Task: estimate the DD-r²SCANH result for C6H10Cl4N4Sn in P-1, #2.
Answer: theoretical smallest direct gap 3.947 eV

Q: What does HSE06+D3(BJ) give for C8H8Fe2N8O4S2 in P-1, #2 (at 0.5 GPa) (remark: doubtful: the cell isn't fully relaxed)?
A: The theoretical smallest direct gap is 2.636 eV.

Experimentally, unstrained HgCu2GeS4 (high-temperature orthorhombic, Pmn21) has a band gap of 1.6 eV.
Task: estimate the r²SCAN result for stannite HgCu2GeS4 (uniaxial strain ε = -2% along [100]).
Answer: theoretical smallest direct gap 0.330 eV

Task: estimate the r²SCAN result for a sheet of ZrO2.
Answer: theoretical smallest direct gap 5.269 eV

Q: What does HSE06+D3 give for Bi2Au2O2SSe in P4mm, #99?
A: The theoretical smallest direct gap is 1.167 eV.

When TiZnO3 (R-3) is measured, the band gap is 3.06 eV.
Q: What does mTASK give for ilmenite-type TiZnO3 in R-3, #148?
A: The theoretical smallest direct gap is 4.182 eV.

Q: What does HSE06 give for NaCu2VS4 in P-42m (-1.2% uniaxial strain along [110])?
A: The theoretical smallest direct gap is 2.176 eV, the energy relative to the unstrained cell is 0.573 meV/atom and the uniaxial stress, positive in tension is -0.494 GPa.

Q: What does r²SCANh give for YKO2 in P63/mmc, #194 (at 10 GPa)?
A: The theoretical smallest direct gap is 5.733 eV.

Q: What does HSE06 give for Ag2TiS3 in Cmc21?
A: The theoretical smallest direct gap is 1.671 eV.

Task: estimate the HSE06 result for ZrCa2O4 in I4/mmm, #139.
Answer: theoretical smallest direct gap 5.040 eV

Q: What does GGA-PBEsol give for Pt2K2RbCsTe4 in C2, #5 (biaxially strained by +1% in the (010) plane, cell otherwise fixed)?
A: The theoretical smallest direct gap is 1.216 eV.

Q: What does sX-LDA give for HfPbS3 in R3m, #160?
A: The theoretical smallest direct gap is 2.017 eV.

Task: estimate the TASK result for In5Ga3Te4Se4 in P3m1 (-0.5% biaxial strain in the (0001) plane).
Answer: theoretical smallest direct gap 1.033 eV

Q: What does HSE06 give for K4RbCsI6 in C2/m, #12?
A: The theoretical smallest direct gap is 4.812 eV.

Task: estimate the r²SCAN result for PbLa2CaO6 in R-3, #148.
Answer: theoretical smallest direct gap 3.525 eV

Task: estimate the PBEsol0 result for Zr2Hf2SSe7 in P3m1, #156 (+3% biaxial strain parallel to (0001)).
Answer: theoretical smallest direct gap 2.344 eV

Task: estimate the GGA-PBEsol result for GaIn2AlP3Sb in Pm, #6.
Answer: theoretical smallest direct gap 0.377 eV

Task: estimate the HSE06@PBE result for an atomically thin sheet of SnO2.
Answer: theoretical smallest direct gap 4.868 eV

Task: estimate the r²SCAN result for ZnMgSeTe in Cc, #9.
Answer: theoretical smallest direct gap 2.376 eV

Task: estimate the HSE06+D3 result for C14H14Cl2N2O4Pt in C2/c.
Answer: theoretical smallest direct gap 3.353 eV

Q: What does HSE06+D3(BJ) give for C18H16N4O2 in P-1, #2 (at 2 GPa)?
A: The theoretical smallest direct gap is 2.390 eV.

Task: estimate the HSE12 result for MgAs2O6 in P-31m, #162.
Answer: theoretical smallest direct gap 6.063 eV

Task: estimate the SCAN0 result for Sr3Mg2Ag2Bi4 in P-3m1 (+1.2% biaxial strain in the (0001) plane).
Answer: theoretical smallest direct gap 0.500 eV

Q: What does GW (G0W0 from r²SCAN) give for GaSnBO4 in Pnma, #62?
A: The theoretical smallest direct gap is 4.570 eV.